| formula | symmetry | case | theory | remark | result |
|---|---|---|---|---|---|
| MoGaO3 | P21/m, monoclinic | - | HSE06 | not the ground state | heat of formation -1.68 eV per atom |
| Sn5S2Se2Te | R3m, rhombohedral | same cell size and shape as Pb5S2Se2Te | HSE06 | - | theoretical bandgap 0.49 eV |
| KCdTlCl6 | P312 | - | PET-MAD-S 1.6 (machine-learned potential) | - | B_0 16 GPa |
| Mg3Zr2Ru | P4/mmm | - | PET-OMat-S (machine-learned potential) | - | G_H 18.33 GPa; VRH-averaged elastic modulus E 50.41 GPa; single-crystal elastic constant C11 132.4 GPa; single-crystal elastic constant C12 52.75 GPa; single-crystal elastic constant C13 47.58 GPa; single-crystal elastic constant C33 73.96 GPa |
| SrGaP | P4/nmm, tetragonal | - | r2SCAN | - | heat of formation -0.81 eV per atom |
| NaBiHf2O6 | Imm2 | +2% uniaxial strain along [001], other dimensions held | r2SCAN | - | strain-induced change in total energy 3.453 meV/atom; uniaxial stress (tension positive) 4.032 GPa |
| SrCaAg4S4 | C2/m, monoclinic | same cell size and shape as BaCaAg4S4 | PET-OMAD-S+D3(BJ) (machine-learned potential) | - | lowest Γ-point phonon frequency excluding acoustic modes (imaginary reported as negative) 42.93 cm-1 |
| ZrVNb2N4 | Pmm2, orthorhombic | - | WC | - | DOS within ~0.2 eV of E_F 0.459 states/eV per atom |
| Mg3Zn3S4Se2 | P4mm, tetragonal | - | PBEsol | doubtful: the gap is so narrow that the bands may be inverted | directionally averaged hole effective mass (harmonic mean) 0.536 m_0 |
| Ge5SSe2Te2 | I4mm, tetragonal | - | PBEsol | - | lowest Γ-point phonon frequency excluding acoustic modes (imaginary reported as negative) -103.0 cm-1 |
| SrCaN4 | C2, monoclinic | +1% strain applied along the [010] axis | PBEsol | - | lowest Γ-point phonon frequency excluding acoustic modes (imaginary reported as negative) 143.0 cm-1 |
| CuAu-ordered GaAlN2 | - | - | PET-OMAD-S (machine-learned potential) | - | volume 10.9 Å^3/atom |
| Cs2NaIrCl6 | Fm-3m | +1.6% uniaxial strain along [110], other dimensions held | r2SCAN+D3(BJ) | - | strain-induced change in total energy 0.968 meV/atom; uniaxial stress (tension positive) 0.703 GPa |
| MgFe2SiP | I4mm, tetragonal | same cell size and shape as CdFe2SiP | PBEsol | without LO-TO splitting | ω_max(Γ) 461 cm-1 |
| Cs3HF2 | P-3m1, trigonal | - | LDA | - | effective mass of electrons 0.48 m_0 |
| Fe2CoPt2Ni | P4mm, tetragonal | - | PBEsol | - | B_0 231 GPa |